First-principles data

tetragonal La<sub>2</sub>TiRh<sub>3</sub>Ge<sub>4</sub> (space group P-4m2) was studied in DFT (r2SCAN), where its bare conduction-electron plasma energy E<sub>p</sub> equals 3.62 eV, its smallest principal value of unscreened ħω_p equals 2.07 eV, its energy of the lowest plasmon mode equals 15.41 eV, its plasmonic quality factor −ε<sub>1</sub>/ε<sub>2</sub> at 633 nm equals 0.18, its fraction of incident sunlight absorbed by an opaque specimen equals 44 % and its light transmittance τ<sub>v</sub> of a 10 nm layer equals 32 %.

Within DFT (r2SCAN), Sc6Au5 (space group Immm) is found to have a bare conduction-electron plasma energy E<sub>p</sub> of 3.23 eV, a smallest principal value of unscreened ħω_p of 2.68 eV, an energy of the lowest plasmon mode of 11.92 eV, a plasmonic quality factor −ε<sub>1</sub>/ε<sub>2</sub> at 633 nm of 0.58, a fraction of incident sunlight absorbed by an opaque specimen of 42 % and a light transmittance τ<sub>v</sub> of a 10 nm layer of 55 %.

tetragonal MgPd<sub>2</sub>Zn (space group P4/mmm) was studied in DFT (r2SCAN), where its bare conduction-electron plasma energy E<sub>p</sub> equals 6.98 eV, its smallest principal value of unscreened ħω_p equals 6.19 eV, its plasmonic quality factor −ε<sub>1</sub>/ε<sub>2</sub> at 633 nm equals 0.75, its fraction of incident sunlight absorbed by an opaque specimen equals 31 %, its light transmittance τ<sub>v</sub> of a 10 nm layer equals 38 % and its spectral width of the hyperbolic regime equals 0.00 eV.

Within DFT (r2SCAN), orthorhombic Ti<sub>2</sub>Nb<sub>2</sub>VB<sub>6</sub> (space group Cmmm) is found to have a bare conduction-electron plasma energy E<sub>p</sub> of 3.40 eV, a smallest principal value of unscreened ħω_p of 2.49 eV, an energy of the lowest plasmon mode of 22.27 eV, a fraction of incident sunlight absorbed by an opaque specimen of 45 %, a light transmittance τ<sub>v</sub> of a 10 nm layer of 27 % and a spectral width of the hyperbolic regime of 0.00 eV.

Within DFT (r2SCAN), Ta4NbIr5 (space group P4/mmm) is found to have a bare conduction-electron plasma energy E<sub>p</sub> of 7.33 eV, a smallest principal value of unscreened ħω_p of 6.84 eV, a fraction of incident sunlight absorbed by an opaque specimen of 38 %, a light transmittance τ<sub>v</sub> of a 10 nm layer of 18 %, a spectral width of the hyperbolic regime of 0.00 eV and a ⟨ε<sub>2</sub>^inter⟩ (800–2500 nm) of 13.

Within DFT (r2SCAN), Ga7Al2 (space group P-31m) is found to have a bare conduction-electron plasma energy E<sub>p</sub> of 10.96 eV, an energy of the lowest plasmon mode of 14.10 eV, a plasmonic quality factor −ε<sub>1</sub>/ε<sub>2</sub> at 633 nm of 4.1, a fraction of incident sunlight absorbed by an opaque specimen of 6 %, a light transmittance τ<sub>v</sub> of a 10 nm layer of 8 % and a spectral width of the hyperbolic regime of 0.00 eV.

Hf3Nb3Sn2 (space group R32) was studied in DFT (r2SCAN), where its bare conduction-electron plasma energy E<sub>p</sub> equals 3.43 eV, its smallest principal value of unscreened ħω_p equals 3.32 eV, its energy of the lowest plasmon mode equals 17.96 eV, its fraction of incident sunlight absorbed by an opaque specimen equals 41 %, its light transmittance τ<sub>v</sub> of a 10 nm layer equals 22 % and its spectral width of the hyperbolic regime equals 0.00 eV.

tetragonal Ta<sub>5</sub>CrRu<sub>4</sub> (space group P4/mmm) was studied in DFT (r2SCAN), where its bare conduction-electron plasma energy E<sub>p</sub> equals 4.01 eV, its smallest principal value of unscreened ħω_p equals 2.66 eV, its energy of the lowest plasmon mode equals 16.13 eV, its fraction of incident sunlight absorbed by an opaque specimen equals 42 %, its light transmittance τ<sub>v</sub> of a 10 nm layer equals 15 % and its spectral width of the hyperbolic regime equals 0.00 eV.

tetragonal Fe<sub>4</sub>Rh<sub>3</sub> (space group I4/mmm) was studied in DFT (r2SCAN), where its bare conduction-electron plasma energy E<sub>p</sub> equals 5.41 eV, its smallest principal value of unscreened ħω_p equals 4.75 eV, its energy of the lowest plasmon mode equals 21.17 eV, its plasmonic quality factor −ε<sub>1</sub>/ε<sub>2</sub> at 633 nm equals 0.20, its fraction of incident sunlight absorbed by an opaque specimen equals 36 % and its light transmittance τ<sub>v</sub> of a 10 nm layer equals 18 %.

Pt2Cu2P (space group Ccc2) was studied in DFT (r2SCAN), where its bare conduction-electron plasma energy E<sub>p</sub> equals 3.35 eV, its smallest principal value of unscreened ħω_p equals 2.95 eV, its energy of the lowest plasmon mode equals 16.55 eV, its fraction of incident sunlight absorbed by an opaque specimen equals 49 %, its light transmittance τ<sub>v</sub> of a 10 nm layer equals 24 % and its spectral width of the hyperbolic regime equals 0.00 eV.

ScCuAl5 (space group P4/mmm) was studied in DFT (r2SCAN), where its bare conduction-electron plasma energy E<sub>p</sub> equals 5.30 eV, its smallest principal value of unscreened ħω_p equals 4.09 eV, its energy of the lowest plasmon mode equals 15.70 eV, its fraction of incident sunlight absorbed by an opaque specimen equals 39 %, its light transmittance τ<sub>v</sub> of a 10 nm layer equals 15 % and its spectral width of the hyperbolic regime equals 0.00 eV.

tetragonal ZnGa<sub>2</sub>Al<sub>9</sub> (space group P4/mmm) was studied in DFT (r2SCAN), where its bare conduction-electron plasma energy E<sub>p</sub> equals 11.13 eV, its smallest principal value of unscreened ħω_p equals 10.93 eV, its energy of the lowest plasmon mode equals 15.34 eV, its plasmonic quality factor −ε<sub>1</sub>/ε<sub>2</sub> at 633 nm equals 1.7, its fraction of incident sunlight absorbed by an opaque specimen equals 10 % and its light transmittance τ<sub>v</sub> of a 10 nm layer equals 7 %.

HfMnPt2 (space group P4/mmm) was studied in DFT (r2SCAN), where its bare conduction-electron plasma energy E<sub>p</sub> equals 2.60 eV, its smallest principal value of unscreened ħω_p equals 2.53 eV, its energy of the lowest plasmon mode equals 13.62 eV, its fraction of incident sunlight absorbed by an opaque specimen equals 44 %, its light transmittance τ<sub>v</sub> of a 10 nm layer equals 22 % and its spectral width of the hyperbolic regime equals 0.00 eV.

CaCrIn5 (space group P4/mmm) was studied in DFT (r2SCAN), where its bare conduction-electron plasma energy E<sub>p</sub> equals 4.98 eV, its smallest principal value of unscreened ħω_p equals 4.74 eV, its energy of the lowest plasmon mode equals 11.89 eV, its plasmonic quality factor −ε<sub>1</sub>/ε<sub>2</sub> at 633 nm equals 0.50, its fraction of incident sunlight absorbed by an opaque specimen equals 30 % and its light transmittance τ<sub>v</sub> of a 10 nm layer equals 19 %.

rhombohedral Sc<sub>2</sub>Au<sub>4</sub>ZnIn (space group R-3m) was studied in DFT (r2SCAN), where its bare conduction-electron plasma energy E<sub>p</sub> equals 5.35 eV, its energy of the lowest plasmon mode equals 11.47 eV, its plasmonic quality factor −ε<sub>1</sub>/ε<sub>2</sub> at 633 nm equals 0.77, its fraction of incident sunlight absorbed by an opaque specimen equals 32 %, its light transmittance τ<sub>v</sub> of a 10 nm layer equals 39 % and its spectral width of the hyperbolic regime equals 0.00 eV.

Within DFT (r2SCAN), monoclinic ReGe<sub>2</sub> (space group C2/m) is found to have a bare conduction-electron plasma energy E<sub>p</sub> of 1.91 eV, a smallest principal value of unscreened ħω_p of 1.43 eV, an energy of the lowest plasmon mode of 20.55 eV, a fraction of incident sunlight absorbed by an opaque specimen of 56 %, a light transmittance τ<sub>v</sub> of a 10 nm layer of 33 % and a spectral width of the hyperbolic regime of 0.00 eV.

hexagonal LaAg<sub>2</sub>Zn<sub>3</sub> (space group P6/mmm) was studied in DFT (r2SCAN), where its bare conduction-electron plasma energy E<sub>p</sub> equals 5.10 eV, its smallest principal value of unscreened ħω_p equals 5.00 eV, its energy of the lowest plasmon mode equals 11.27 eV, its plasmonic quality factor −ε<sub>1</sub>/ε<sub>2</sub> at 633 nm equals 0.33, its fraction of incident sunlight absorbed by an opaque specimen equals 34 % and its light transmittance τ<sub>v</sub> of a 10 nm layer equals 27 %.

monoclinic Mn<sub>2</sub>N (space group C2/m) was studied in DFT (r2SCAN), where its bare conduction-electron plasma energy E<sub>p</sub> equals 2.22 eV, its smallest principal value of unscreened ħω_p equals 1.84 eV, its energy of the lowest plasmon mode equals 11.56 eV, its fraction of incident sunlight absorbed by an opaque specimen equals 52 %, its light transmittance τ<sub>v</sub> of a 10 nm layer equals 27 % and its spectral width of the hyperbolic regime equals 0.00 eV.

Within DFT (r2SCAN), orthorhombic Sr<sub>2</sub>RhPdSn<sub>4</sub> (space group Amm2) is found to have a bare conduction-electron plasma energy E<sub>p</sub> of 4.50 eV, a smallest principal value of unscreened ħω_p of 3.84 eV, an energy of the lowest plasmon mode of 12.75 eV, a fraction of incident sunlight absorbed by an opaque specimen of 46 %, a light transmittance τ<sub>v</sub> of a 10 nm layer of 36 % and a spectral width of the hyperbolic regime of 0.00 eV.

rhombohedral BaCa<sub>2</sub>Pt<sub>9</sub> (space group R-3m) was studied in DFT (r2SCAN), where its bare conduction-electron plasma energy E<sub>p</sub> equals 3.45 eV, its smallest principal value of unscreened ħω_p equals 2.17 eV, its plasmonic quality factor −ε<sub>1</sub>/ε<sub>2</sub> at 633 nm equals 0.26, its fraction of incident sunlight absorbed by an opaque specimen equals 37 %, its light transmittance τ<sub>v</sub> of a 10 nm layer equals 20 % and its spectral width of the hyperbolic regime equals 0.00 eV.

tetragonal ScW (space group P4/nmm) was studied in DFT (r2SCAN), where its bare conduction-electron plasma energy E<sub>p</sub> equals 3.59 eV, its smallest principal value of unscreened ħω_p equals 2.30 eV, its energy of the lowest plasmon mode equals 13.08 eV, its plasmonic quality factor −ε<sub>1</sub>/ε<sub>2</sub> at 633 nm equals 0.01, its fraction of incident sunlight absorbed by an opaque specimen equals 43 % and its light transmittance τ<sub>v</sub> of a 10 nm layer equals 25 %.

Within DFT (r2SCAN), orthorhombic Y<sub>3</sub>Pd<sub>2</sub>Ga<sub>9</sub> (space group Immm) is found to have a bare conduction-electron plasma energy E<sub>p</sub> of 2.89 eV, a smallest principal value of unscreened ħω_p of 2.69 eV, an energy of the lowest plasmon mode of 14.49 eV, a fraction of incident sunlight absorbed by an opaque specimen of 40 %, a light transmittance τ<sub>v</sub> of a 10 nm layer of 15 % and a spectral width of the hyperbolic regime of 0.00 eV.

tetragonal BaCa<sub>2</sub>Ga<sub>2</sub> (space group I4/mmm) was studied in DFT (r2SCAN), where its bare conduction-electron plasma energy E<sub>p</sub> equals 2.65 eV, its smallest principal value of unscreened ħω_p equals 2.25 eV, its energy of the lowest plasmon mode equals 9.96 eV, its plasmonic quality factor −ε<sub>1</sub>/ε<sub>2</sub> at 633 nm equals 0.43, its fraction of incident sunlight absorbed by an opaque specimen equals 47 % and its light transmittance τ<sub>v</sub> of a 10 nm layer equals 43 %.

tetragonal Ca<sub>2</sub>Pd<sub>4</sub>SnGe<sub>3</sub> (space group P-4m2) was studied in DFT (r2SCAN), where its bare conduction-electron plasma energy E<sub>p</sub> equals 5.03 eV, its smallest principal value of unscreened ħω_p equals 2.75 eV, its energy of the lowest plasmon mode equals 12.96 eV, its plasmonic quality factor −ε<sub>1</sub>/ε<sub>2</sub> at 633 nm equals 1.1, its fraction of incident sunlight absorbed by an opaque specimen equals 31 % and its light transmittance τ<sub>v</sub> of a 10 nm layer equals 42 %.

Within DFT (r2SCAN), TaFeRhPt (space group Pmmm) is found to have a bare conduction-electron plasma energy E<sub>p</sub> of 4.19 eV, a fraction of incident sunlight absorbed by an opaque specimen of 43 %, a light transmittance τ<sub>v</sub> of a 10 nm layer of 10 %, a spectral width of the hyperbolic regime of 0.00 eV and a ⟨ε<sub>2</sub>^inter⟩ (800–2500 nm) of 20.

CaY5Al4 (space group P4/mmm) was studied in DFT (r2SCAN), where its bare conduction-electron plasma energy E<sub>p</sub> equals 2.22 eV, its smallest principal value of unscreened ħω_p equals 1.59 eV, its energy of the lowest plasmon mode equals 12.77 eV, its plasmonic quality factor −ε<sub>1</sub>/ε<sub>2</sub> at 633 nm equals 0.17, its fraction of incident sunlight absorbed by an opaque specimen equals 41 % and its light transmittance τ<sub>v</sub> of a 10 nm layer equals 22 %.

monoclinic IrPt<sub>2</sub>B<sub>2</sub> (space group C2/m) was studied in DFT (r2SCAN), where its bare conduction-electron plasma energy E<sub>p</sub> equals 4.64 eV, its smallest principal value of unscreened ħω_p equals 3.85 eV, its fraction of incident sunlight absorbed by an opaque specimen equals 44 %, its light transmittance τ<sub>v</sub> of a 10 nm layer equals 25 %, its spectral width of the hyperbolic regime equals 0.00 eV and its ⟨ε<sub>2</sub>^inter⟩ (800–2500 nm) equals 31.

Mg5Rh6Ge (space group Immm) was studied in DFT (r2SCAN), where its bare conduction-electron plasma energy E<sub>p</sub> equals 5.33 eV, its smallest principal value of unscreened ħω_p equals 5.23 eV, its energy of the lowest plasmon mode equals 17.47 eV, its plasmonic quality factor −ε<sub>1</sub>/ε<sub>2</sub> at 633 nm equals 0.30, its fraction of incident sunlight absorbed by an opaque specimen equals 37 % and its light transmittance τ<sub>v</sub> of a 10 nm layer equals 32 %.

orthorhombic Y<sub>4</sub>Ir<sub>3</sub>Ge (space group Pmm2) was studied in DFT (r2SCAN), where its bare conduction-electron plasma energy E<sub>p</sub> equals 2.55 eV, its smallest principal value of unscreened ħω_p equals 1.50 eV, its energy of the lowest plasmon mode equals 13.91 eV, its plasmonic quality factor −ε<sub>1</sub>/ε<sub>2</sub> at 633 nm equals 0.08, its fraction of incident sunlight absorbed by an opaque specimen equals 41 % and its light transmittance τ<sub>v</sub> of a 10 nm layer equals 21 %.

Within DFT (r2SCAN), orthorhombic InGa<sub>2</sub>Sn<sub>4</sub> (space group Cmmm) is found to have a bare conduction-electron plasma energy E<sub>p</sub> of 7.70 eV, a smallest principal value of unscreened ħω_p of 6.68 eV, an energy of the lowest plasmon mode of 13.15 eV, a plasmonic quality factor −ε<sub>1</sub>/ε<sub>2</sub> at 633 nm of 1.4, a fraction of incident sunlight absorbed by an opaque specimen of 15 % and a light transmittance τ<sub>v</sub> of a 10 nm layer of 12 %.

TiPd6Te (space group P4/mmm) was studied in DFT (r2SCAN), where its bare conduction-electron plasma energy E<sub>p</sub> equals 3.60 eV, its smallest principal value of unscreened ħω_p equals 3.29 eV, its fraction of incident sunlight absorbed by an opaque specimen equals 40 %, its light transmittance τ<sub>v</sub> of a 10 nm layer equals 17 %, its spectral width of the hyperbolic regime equals 0.00 eV and its ⟨ε<sub>2</sub>^inter⟩ (800–2500 nm) equals 34.

tetragonal Sr<sub>2</sub>AuGa<sub>3</sub>Al<sub>4</sub> (space group P-4m2) was studied in DFT (r2SCAN), where its bare conduction-electron plasma energy E<sub>p</sub> equals 4.45 eV, its smallest principal value of unscreened ħω_p equals 2.05 eV, its energy of the lowest plasmon mode equals 12.91 eV, its fraction of incident sunlight absorbed by an opaque specimen equals 41 %, its light transmittance τ<sub>v</sub> of a 10 nm layer equals 17 % and its spectral width of the hyperbolic regime equals 0.00 eV.